First-principles data

crystal; space group; system; functional; remark; result
H interstitial in an amorphous Ga-Zn mixed oxide (Ga:Zn = 1:5 by moles of metal); -; -; r²SCAN; "a learned potential made the glass; not checked against measurements; the RPA puts such levels lower in energy"; standard deviation over samples of the transition level (+1/-1, between each charge's most stable site, counting only the hydride at -1) 0.13 eV
RuAl (ruthenium aluminide); Pm-3m; vacancy-mediated beryllium diffusion, on Ru's site, paired with a vacancy of Ru; PBEsol on r2SCAN geometries; "not checked against measurements; an upper bound; activation energies built on it missed their lab check"; "migration barrier (in all three dimensions) 2.46 eV; top of the highest hop in which the guest moves (above the lowest guest-vacancy pair) 2.07 eV"
bare In0.5Ga0.5As(110); -; "Si atom (in Cl3Si; bonded to 3 Cl, and to As of the surface) of reacted SiCl4 (split into Cl3Si (on As) and Cl (on Ga)), coverage 0.69 per nm²"; HSE06 ΔSCF on r2SCAN+rVV10 geometries; "its lab check passed, but had no case like this; the alloy is an ordered stand-in; other products may be lower"; core-level Si 2p3/2 binding energy (from the vacuum level of the adsorbate-free surface, calibrated to one measured line) 107.76 eV
In-Ga-Zn oxide (amorphous, 5:1:6 metal atomic ratio); -; "O atom (bonded to 1 Ga and 3 Zn; 3.26 Å from the defect) at interstitial H (charge -1; as a hydroxyl; nearest metals Zn at 2.5 Å, Zn at 2.6 Å, Ga at 2.7 Å, In at 2.7 Å and In at 2.8 Å)"; r²SCAN; "not checked against measurements; a learned potential made the glass; it may ionize in a larger cell; metals trap two of the electrons, and in HSE06 such forms are almost never as stable as charge +1; includes a lasting rearrangement of the glass; without the cell's charged background, about 0.2 eV higher per unit of positive charge; with the core hole its sign may differ"; "initial-state O 1s binding-energy shift (relative to its element's mean in the defect-free film) 0.04 eV; initial-state O 1s binding-energy shift (relative to the same atom without the defect) -0.23 eV"
RhCl(CO)2* + H* → Rh(CO)2* + HCl* on Rh(211) predosed to 11.2 H per nm²; -; 1.07 nm² cell; rev-vdW-DF2; "the barrier may be too low, as DFT didn't follow the whole path; DFT didn't follow the whole path"; "Rh-Cl distance in the transition state (breaking bond) 3.77 Å; Cl-H distance in the transition state (forming bond) 1.31 Å; magnitude of the transition state's imaginary frequency (rigid slab) 135 cm-1; net Bader charge on the adsorbate in the transition state -0.10 e; zero-point correction to the forward barrier -0.01 eV"
reaction of Al(CH3O)(CH3)Cl with CH3OH to form Al(CH3O)2Cl and CH4 in the gas phase; -; -; CCSD(T)//ωB97X-D3(BJ); the same calculation in ωB97M-V missed its lab check on activation energies; activation enthalpy at 298 K (from separated reactants, singlet path) -10.5 kJ/mol
F impurity at the hcp Ru (20-21)[1-210] symmetric tilt GB; -; substituting for Ru, 4.18 solute atoms per nm²; r2SCAN + Landauer transport; "this method missed its lab check on pure metals' clean boundaries; the solute changed the boundary's structure; may not be converged"; "specific resistance added to the clean boundary's 0.264 fΩ m²; specific resistance 0.730 fΩ m²; mean electron reflection probability 52.3 %; Landauer conductance per area 0.7161 ×10¹⁵ S/m²"
a-InGaO (In:Ga = 1:2); -; "Ga atom (bonded to 4 O; 3.84 Å from the defect) at an O vacancy holding one H (charge -1; as H on metal; the missing O was bonded to 1 In and 2 Ga; nearest metals Ga at 1.8 Å, In at 2.1 Å, Ga at 2.4 Å, In at 3.0 Å and Ga at 3.6 Å)"; HSE06 on r2SCAN geometries; "such values missed their lab check; a learned potential made the glass; it may ionize in a larger cell; metals trap two of the electrons, and in HSE06 such forms are almost never as stable as charge +1"; quadrupole coupling C_Q of ⁷¹Ga -17.2 MHz
β-Si3N4(0001) with NH2 at 6.0 × 10¹⁴ cm⁻² and NH at 6.0 × 10¹⁴ cm⁻²; -; "reaction N-ZrCl(NH2)2* + NH3 → N-Zr(NH2)3* + HCl (co-reactant's ligand exchange; following N-H* + ZrCl4 → N-ZrCl3* + HCl and then N-ZrCl3* + NH3 → N-ZrCl2(NH2)* + HCl and then N-ZrCl2(NH2)* + NH3 → N-ZrCl(NH2)2* + HCl; the grafted Zr is bonded to one N and three NH2 of the surface), 1.50 nm² cell"; r2SCAN+rVV10; -; change in the cell's outward dipole (after the step, with any gaseous product gone, from the surface before the step) 0.60 e Å
tetragonal SrTiO3; I4/mcm; vacancy of Ti, net spin 1 μB at charge -3 and 0 μB at charge -4; DD-r2SCAN; "one charge is never the lowest (negative U); depends on the cell's size; may include a distortion of the host itself; such barriers missed their lab check, and real ones can be far lower"; classical capture barrier from the configuration-coordinate curves (electron capture at charge -3) 0.21 eV
Pca21-phase ZrO2 with strontium on 3.12% of its cation sites, 1.56% of its O sites vacant to compensate and a further 3.12% vacant without compensation; -; stress-free, one quasi-random Zr31SrO61 cell, uniform polarization reversal with the polar and spacer layers swapping roles; HSE06 on r2SCAN+rVV10 geometries; not checked against measurements; switching barrier 38.9 meV per formula unit
Ti substituting for Sc at the coincidence interface of Al3Sc(111) with Ti(0001); -; most stable site, one solute atom per 0.87 nm², matched at 1:4 surface cells, rotated by 0°, Ti strained by -1.6% and -1.6%; r²SCAN; an idealized interface, with no sites tried inside the Ti; "shortest Ti-Al distance from the solute 2.78 Å; shortest Ti-Ti distance from the solute 2.99 Å; Hirshfeld magnetic moment of the Ti solute 0.00 μB; Voronoi volume of the Ti solute 16.7 Å³"
monoclinic zirconia; -; bismuth atom occupying a zirconium lattice site (Bi_Zr), net spin 0 μB at charge +1 and 1 μB at charge 0; r²SCAN; "one charge is never the lowest (negative U); the host also self-traps holes; such barriers missed their lab check, and real ones can be far lower"; "classical capture barrier from the configuration-coordinate curves (hole capture at charge 0) 0.09 eV; Marcus capture barrier (hole capture at charge 0) 0.06 eV"
OsAl; Pm-3m; vacancy-mediated sodium diffusion, on Al's site, paired with a vacancy of Al, rich limits set by the pure elements or spontaneous vacancies, ignoring other compounds; PBEsol on r2SCAN geometries; "the same calculation in r2SCAN missed its lab check; a lower, disordered structure isn't counted; diffusion in real samples may be far faster"; "activation energy of diffusion with equilibrium vacancies (Os-rich) 5.11 eV; activation energy of diffusion with equilibrium vacancies (Al-rich) 5.82 eV"
non-crystalline InGaZnO4; -; metal atom (of those within 4 Å) whose 1s level changes most at interstitial H (charge +1); LAK ΔSCF on r2SCAN geometries; "not checked against measurements; a learned potential made the glass; without the cell's charged background, about 0.2 eV higher per unit of positive charge; some sites aren't minima in HSE06; some sites include a lasting rearrangement of the glass"; "core-level Zn 2p binding-energy shift (relative to its element's mean in the defect-free film, mean over 27 sites where that is Zn) 0.14 eV; core-level Zn 2p binding-energy shift (relative to its element's mean in the defect-free film, lowest of 27 sites where that is Zn) -0.45 eV; core-level Zn 2p binding-energy shift (relative to its element's mean in the defect-free film, highest of 27 sites where that is Zn) 0.70 eV; core-level Zn 2p binding-energy shift (relative to its element's mean in the defect-free film, mean over the 9 sites where it's bonded to 5 O) 0.09 eV"
reactant complex of the gas-phase oxygen transfer Ir(EtCp)(CO) + N2O → IrO(EtCp)(CO) + N2; -; triplet; PBE0-D3(BJ)//ωB97X-D3(BJ); "not checked against measurements; strong spin-orbit coupling is left out"; enthalpy at 298 K relative to the separated reactants -26.8 kJ/mol
reaction of Nb(CH3)3Cl2 with N2H4 to form Nb(NH2NH)(CH3)3Cl and HCl in the gas phase; -; -; ωB97X-D3(BJ); -; "Nb-Cl distance (reacting bond in the first reactant) 2.32 Å; Nb-Cl Mayer bond order (reacting bond in the first reactant) 1.15; Hirshfeld charge on the Nb in the first reactant 0.79 e; H-N distance (reacting bond in the second reactant) 1.02 Å; H-N Mayer bond order (reacting bond in the second reactant) 0.99"
AlAs (aluminum arsenide); F-43m; PKA on the As sublattice, bonded to 4 Al, 144-atom cell at 0 K, kicked along [-0.2 -1 -0.57], 29° from pointing at a bonded neighbour, on a line that passes 1.2 Å from the Al atom 2.1 Å ahead, one trajectory after a recoil of 29.7 eV; r2SCAN molecular dynamics; -; "kinetic energy of the struck atom (at 59.87 fs) 3.78 eV; kinetic energy of the struck atom (at 88.84 fs) 1.47 eV; kinetic energy of the struck atom (at 135.83 fs) 0.49 eV; kinetic energy of the struck atom (at 201.09 fs) 0.30 eV; kinetic energy of the struck atom (at 303.67 fs) 0.72 eV; kinetic energy of the struck atom (at 452.09 fs) 0.17 eV"
NH2/Ir(211) with 1.6 EtCp nm⁻² preadsorbed; -; 1.82 nm² cell; rev-vdW-DF2; "this method missed its lab check on clean surfaces; the clean surface's cell may differ in width"; change in adsorption energy from the clean surface (positive if weaker) 0.19 eV
bare Ta(110); -; "C atom (in C5H5; bonded to H and 2 C, and to Ta of the surface) of the adsorbed product of the step RuCp2 → Ru(C5H5)* + C5H5*, coverage 0.81 per nm²"; RPBE ΔSCF on r2SCAN+rVV10 geometries; "its lab check passed, but had no case like this; the product may have lower forms"; core-level C 1s binding energy (from the Fermi level, calibrated to one measured line) 283.90 eV
2H-MoS2 (P63/mmc) with P on 1.56% of the S sites (5.8×10²⁰ cm⁻³); -; bulk layered crystal, periodic array of neutral dopants, at the undoped r2SCAN+rVV10 lattice, no spin-orbit coupling; r2SCAN on r2SCAN+rVV10 geometries; not checked against measurements; number of free holes per dopant 1
MgZn7Se8; F-43m; bismuth atom occupying a zinc lattice site (Bi_Zn), an ordered alloy, on the 4b site with 4 Se neighbours at a mean 2.47 Å; HSE06; "spin-orbit coupling matters here, and is left out; the host's gap may be too narrow"; "transition level above valence band (+1/0) 2.12 eV; transition level below conduction band (+1/0) 0.37 eV"
WSi2 (tungsten disilicide); I4/mmm; freestanding 4.09 nm thick membrane with (110) surface orientation, made, 18 atomic layers; PBEsol on rescaled r2SCAN geometries; -; density of states at the Fermi level 0.209 states/(eV atom)
tetragonal rutile tin dioxide; -; zinc atom occupying a tin lattice site (Zn_Sn), net spin 1 μB at charge -1 and 0 μB at charge -2; DD-r2SCAN + one-dimensional multiphonon theory with HSE06 coupling; "the carrier changes its orbital on the way; other routes probably dominate; depends on where the coupling is taken; such values missed their lab check badly, and real capture can be far faster"; direct multiphonon capture cross-section at 300 K (electron capture at charge -1) 4.8e-22 cm²
In-Ga-Zn oxide (amorphous, 1:1:2 metal atomic ratio); -; "H atom (neighbours Zn at 1.69 Å (which has 3 O), Zn at 1.75 Å (4 O); nearest O at 2.57 and 2.82 Å) at an O vacancy with one H 4.7 Å away (charge 0; as H on metal; the missing O was bonded to 1 In and 2 Zn; the metals nearest to the vacant site are In at 1.6 Å, Zn at 2.2 Å, Zn at 2.4 Å, Zn at 3.1 Å and Ga at 3.4 Å)"; r²SCAN; "not checked against measurements; a learned potential made the glass; it may ionize in a larger cell; this form is never the stable one in HSE06"; "isotropic ¹H hyperfine coupling 14.3 MHz; principal ¹H hyperfine value (smallest in size) 13.5 MHz; principal ¹H hyperfine value (middle in size) 14.0 MHz; principal ¹H hyperfine value (largest in size) 15.4 MHz"
SiH2I adsorbed on a silicon-terminated C54 TiSi2(111) surface already carrying 1.7 C6H6 per square nanometer; -; 1.82 nm² cell; r2SCAN+rVV10//rev-vdW-DF2; "the same calculation in rev-vdW-DF2 missed its lab check on clean surfaces; the clean surface's cell may differ in width"; change in adsorption energy from the clean surface (positive if weaker) -0.12 eV
β-gallium oxide; C2/m; zirconium–calcium defect pair (Zr_Ga–Ca_Ga), charge +1, spin 1/2, on the Ga site with 6 O at a mean 2.00 Å and the Ga site with 6 O at a mean 2.00 Å, about C1 symmetry, nucleus: O with 2 Ga at 1.91 to 2.07 Å and 1 Ca at 2.29 Å, with the most spin; HSE06; -; "isotropic ¹⁷O hyperfine coupling a -55.0 MHz; axial ¹⁷O hyperfine coupling b (A∥ = a + 2b) -125 MHz; quadrupole coupling eQVzz/h of ¹⁷O -14.1 MHz; field-gradient asymmetry η 0.59; net spin on the atom (in its Voronoi cell) 0.845 electrons; net s spin on the atom (in its PAW sphere) 0.013 electrons"
ZnO (zinc oxide); P63mc; N substituting for O at an a-type threading edge dislocation (TED), Burgers vector 1/3⟨11-20⟩, line along [0001], glide plane (1-100), core structure: 8 ring, one defect per 10.4 Å of line; r²SCAN; -; "distance from N to its nearest atom (in the bulk, charge 0) 1.95 Å; Löwdin charge of N (in the bulk, charge 0) -1.40 e; Hirshfeld moment of N (in the bulk, charge 0) 0.48 μB; relaxation volume (in the bulk, charge 0) 0.2 Å³"
H loss from Si3H8* to give SiH3SiHSiH3* and H* on the Si-terminated (110) facet of Mo3Si already carrying 8.9 Cl adatoms per nm²; -; 1.35 nm² cell; optB88-vdW//rev-vdW-DF2; "not checked against measurements; the layer rearranges into a higher form than its reference, and a lower one may exist"; reaction energy (each species adsorbed separately) 0.74 eV
aqueous conversion of [Sn(H3SiO4)(OH)4(H2O)]⁻ (octahedral, singlet, ligand bound by 1 O, protonated at O ×3) to [Sn(H3SiO4)(OH)4]⁻ (trigonal bipyramidal, singlet, ligand bound by 1 O, protonated at O ×3); -; "balanced by liquid water; ligand, in any protonation state: silicate"; r2SCAN-D4/SMD//B3LYP-D4 with no outer waters; not checked against measurements; standard Gibbs energy change at 25 °C 7.8 kJ/mol
the aqueous cleavage of the Si-O bond of Si(OH)3-OSi(CH3)3 (a cluster model of a silylated oxide or low-k film) by HF; -; 3 further explicit waters, etchant at 1 mol/L, associative path; PBE0-D3(BJ)/SMD//B3LYP-D4; this method missed its lab check; "Gibbs energy of the reactant complex relative to the separated reactants (25 °C) 11.8 kJ/mol; Gibbs energy of the first transition state relative to the separated reactants (Si-F forms and 2 H transfers, 25 °C) 62.9 kJ/mol; Gibbs energy of the first intermediate relative to the separated reactants (adduct, 25 °C) 53.5 kJ/mol; Gibbs energy of the second intermediate relative to the separated reactants (adduct, 25 °C) 40.1 kJ/mol; Gibbs energy of the third transition state relative to the separated reactants (Si-O breaks, 25 °C) 46.9 kJ/mol; Gibbs energy of the product complex relative to the separated reactants (25 °C) 11.0 kJ/mol"
a-InGaO (In:Ga = 1:5); -; "Ga atom (bonded to 4 O; to 5 O without the defect; 3.43 Å from the defect) at an O vacancy holding one H (charge -1; as H on metal; the missing O was bonded to 1 In and 2 Ga; nearest metals In at 1.8 Å, Ga at 2.0 Å, Ga at 2.2 Å, Ga at 3.3 Å and Ga at 3.5 Å)"; HSE06 on r2SCAN geometries; "such values missed their lab check; a learned potential made the glass; metals trap two of the electrons, and in HSE06 such forms are almost never as stable as charge +1; the sign means little, as η is near 1"; quadrupole coupling C_Q of ⁷¹Ga 14.9 MHz